DFT results

Crystal  Space group  Case  Method  Remark  Result
LiTiF5  C2/c  Li vacancy, in the growth that favours it most  r²SCAN with HSE06 band edges  further charges may be stable  formation energy with the Fermi level at midgap 0.49 eV
Ba8V7O22  C2/m  -  r²SCAN+U  -  energy above the ground-state hull 0.0 meV per atom; mass per unit volume 5.42 g/cm³
rutile magnesium fluoride  P42/mnm, tetragonal  point defect H_i, at the chemical potential limit most favorable to the defect  r²SCAN with HSE06 band edges  further charges may be stable  formation energy with the Fermi level at midgap 1.89 eV
ZnInGeAs3  Cm, monoclinic  point defect V_Zn, at the chemical potential limit most favorable to the defect  r²SCAN+rVV10 with HSE06 band edges  further charges may be stable  formation energy with the Fermi level at midgap 1.68 eV
BaCo2(PO4)2(0001) slab  R-3, rhombohedral  Co termination above 3 O  r²SCAN+U  -  specific surface energy 0.98 J/m²
In4Sn3O12  P1, triclinic  point defect In_Sn, crystallographic site 1a located at 0.26, 0.08, 0.54  hybrid DFT (HSE06)  -  (1-/1+) defect level above the top of the valence band 0.82 eV; (1-/1+) defect level below the bottom of the conduction band 1.92 eV
HgCd2Se2S  Cmc21, orthorhombic  point defect Ni_Cd, at the chemical potential limit most favorable to the defect  r²SCAN+rVV10 with HSE06 band edges  -  energy of formation for net charge +2 with the electron chemical potential at the VBM 0.98 eV; energy of formation for net charge +1 with the electron chemical potential at the VBM 0.43 eV; energy of formation for net charge 0 with the electron chemical potential at the VBM 0.69 eV; energy of formation for net charge -1 with the electron chemical potential at the VBM 2.15 eV
Co3Sb4O6F6  R3  (10-11) surface, ending in F (out of OF) over F, from the bulk band edges  hybrid DFT (HSE06)  -  VBM depth below vacuum 7.15 eV
ordered Rb0.5Li0.5Br(100) slab  Cmcm, orthorhombic  RbLiBr2 termination above RbLiBr2  r²SCAN+rVV10  -  specific surface energy 0.32 J/m²
Cu2ZnGeS2.5Se1.5  I-42m, tetragonal  substitutionally disordered alloy  hybrid DFT (HSE06)  -  calculated VBM–CBM gap 1.30 eV
Nb2S9  P-1, triclinic  point defect F_S, 2i site, fractional coordinates 0.4, 0.09, 0.21, growth regime where this defect forms most readily  r²SCAN+rVV10 with HSE06 band edges  -  formation energy with the Fermi level at midgap 0.43 eV
In6TeO12(10-11) slab  R-3, rhombohedral  InO2 termination above In  DFT (r2SCAN)  -  outward displacement of the outermost In atoms relative to the slab centre -0.20 angstrom
wurtzite beryllium oxide  -  vacancy-assisted diffusion of substitutional N on O sites, 1+ charge state  RPA+ on r²SCAN's orbitals  this method missed its lab check  activation energy for migration in the (0 0 1) plane 2.54 eV
Mn0.25Co0.75Si  P213, cubic  substitutionally disordered alloy  DFT (r2SCAN)  -  mean absolute spin magnetic moment within Co atomic spheres 0.46 μB; mean absolute spin magnetic moment within Mn atomic spheres 1.18 μB
ordered W0.5Mo0.5S2(010) slab  Cmm2, orthorhombic  2 S termination above WMo  r²SCAN+rVV10  -  outward displacement of the outermost S atoms relative to the slab centre 0.00 angstrom
ScCu4In  F-43m  (111) surface, ending in In over Cu  DFT (r2SCAN)  -  work function φ 4.80 eV
BaIrSbO6(10-10) slab  P312, trigonal  BaO2 termination above Ir, from the bulk band edges  DFT (r2SCAN)  -  VBM depth below vacuum 3.72 eV
CsCl-type TiCo(100) slab  -  half a plane of Co termination above Ti  DFT (r2SCAN)  -  work function φ 4.27 eV
hafnia  Pca21, orthorhombic  Sc_Hf–Ti_Hf complex  PBE0  the host may rearrange around Sc_Hf–Ti_Hf(+1)  (0/1+) defect level above the top of the valence band 0.98 eV
NiMn4O8  C2/m  (100) surface, ending in O over NiMn2O2, from the bulk band edges  hybrid DFT (HSE06)  -  VBM depth below vacuum 6.54 eV
monoclinic strontium metaniobate(001) slab  -  2 O termination above Sr  DFT (r2SCAN)  -  calculated surface band gap 2.93 eV
corundum-type Mg4Ta2O9  -  point defect Ta_Mg, 4d site at (1/3, 2/3, 0.31)  r²SCAN with HSE06 band edges  -  unpaired-electron count n_unp at a net charge of +3 0.00; unpaired-electron count n_unp at a net charge of +2 1; unpaired-electron count n_unp at a net charge of +1 0.00; unpaired-electron count n_unp at a net charge of 0 1; unpaired-electron count n_unp at a net charge of -1 0.00; unpaired-electron count n_unp at a net charge of -2 1
Ca4As3  Pbam, orthorhombic  point defect O_As, Wyckoff position 4g (0.14, 0.86, 0), chemical potential limit giving the lowest defect formation energy  r²SCAN+rVV10 with HSE06 band edges  further charges may be stable  formation energy with the Fermi level at midgap 1.97 eV
tetragonal lanthanum niobate(101) slab  -  LaO termination above O, from the bulk band edges  hybrid DFT (HSE06)  -  electron affinity 0.51 eV
monoclinic rubidium tantalate  -  point defect F_O, crystallographic site 4i, (x, y, z) = (0.33, 0, 0.91)  r²SCAN with HSE06 band edges  further charges may be stable  zero-phonon energy for hole capture at a centre of charge 0 4.37 eV; relaxation energy for hole capture in charge state 0 1.03 eV; avg. phonon energy (h⁺ capture at q = 0) 80 meV; lower bound on the Huang–Rhys factor S for hole capture in charge state 0 12.9; classical barrier ΔEb for non-radiative hole capture in the 0 charge state 2.73 eV; PL band maximum ħω_max for radiative capture of a VBM hole in charge state 0 3.35 eV
Sr3Zn3Al(010) slab  C2/m, monoclinic  Sr3Zn3Al termination above Sr3Zn3Al  DFT (r2SCAN)  -  tensile surface stress τ averaged over in-plane directions 0.8 N/m
antifluorite beryllium carbide  -  point defect Al_Be  hybrid DFT (HSE06)  -  (0/1+) defect level above the top of the valence band 1.89 eV; (0/1+) defect level below the bottom of the conduction band 0.02 eV
yttrium oxyfluoride  P21/c, monoclinic  neutral point defect V_Y, Y-rich chemical potentials  DFT (r2SCAN)  -  unrelaxed formation energy E_f 16.40 eV; total moment difference (final − initial) 1 μB
GdHBr2  P63/mmc, hexagonal  -  r²SCAN+rVV10  -  energy above the ground-state hull 0.0 meV per atom; atomization energy per atom 4.14 eV/atom; mass per unit volume 5.85 g/cm³
AgMg2InSe4  I-42m, tetragonal  point defect H_i  r²SCAN+rVV10 with HSE06 band edges  -  (1-/1+) defect level above the top of the valence band 1.60 eV; (1-/1+) defect level below the bottom of the conduction band 0.61 eV
Zn4P6N12S  I-43m, cubic  point defect Mn_Zn  r²SCAN with HSE06 band edges  Its formation energy is below zero at every Fermi level, so either the crystal takes up this defect in bulk, or a competing phase that would limit it isn't listed  (1+/2+) defect level above the top of the valence band 0.28 eV; (1+/2+) defect level below the bottom of the conduction band 5.55 eV; (0/1+) defect level above the top of the valence band 0.96 eV; (0/1+) defect level below the bottom of the conduction band 4.87 eV; (1-/0) defect level above the top of the valence band 5.63 eV; (1-/0) defect level below the bottom of the conduction band 0.20 eV
K2AgSb3O9  Pn-3  interstitial O  r²SCAN with HSE06 band edges  further charges may be stable  zero-phonon energy for electron capture at a centre of charge 0 1.64 eV; reorganization energy for electron capture by the q = 0 defect 0.97 eV; PL peak position for radiative electron capture by the 0 charge state 0.66 eV; full width at half maximum of the emission band at 300 K for electron capture at charge 0 0.59 eV